Computed values

r2SCAN+rVV10 gives a gain peak (mostly the Ge-H stretch of GeH bonded to two Ge) in the infrared difference spectrum (after less before, reacting groups only, field normal to the surface, 20 cm-1 line width) of the step GeH3* → GeH* + H2(g) (at two bonded surface atoms (Ge-GeH3 and Ge-H)) on otherwise H-covered Ge(110) (1.4 nm² cell) (remark: the product may have lower forms) a harmonic wavenumber of 1912 cm-1.
r2SCAN+rVV10 on rev-vdW-DF2 geometries predicts that an ordered monolayer of the alcohol C4H10O (R-OH → RO* + H*, R = butyl, H* on a surface anion) on unfunctionalized Cu2O(111) (grafting density 4.84 molecules/nm², 3 per simulation cell) (remark: not checked against measurements; a non-stoichiometric surface may be more stable; not every molecule is bonded to the surface; protons moved, so the layer isn't quite the equation's product; includes a rearrangement of the surface) has a reaction energy per molecule (from the uncoated surface and the gas, negative if favourable) of -1.38 eV.